When a silicon-on-carbon antisite neighboring a vanadium atom occupying a silicon lattice site in 4H-SiC in #186 (4H polytype, charge -1, spin 1, on the quasi-cubic site of C and the quasi-cubic site of Si, about C3v symmetry, nucleus: Si with 3 C at 1.88 to 1.89 Å and 1 Si at 2.17 Å, 3.78 Å from the atom with the most spin, mean of 3 alike) is calculated with HSE06, the spin density integrated over the atom's Voronoi cell is 0.008 electrons, the integrated s spin density inside the atomic PAW sphere is 0.002 electrons and the p-orbital spin population in the atom's PAW sphere is 0.004 electrons.
When the point defect Sb$_\text{Hf}$ in HfSiO$_4$ in #141 (charge -2, spin 1/2, about D2d symmetry, nucleus: Si with 4 O at 1.61 to 1.65 Å, 3.03 Å from the atom with the most spin, mean of 2 alike) is calculated with PBEsol on HSE06 geometries (remark: this charge is never the stable one), the spin density integrated over the atom's Voronoi cell is 0.016 electrons.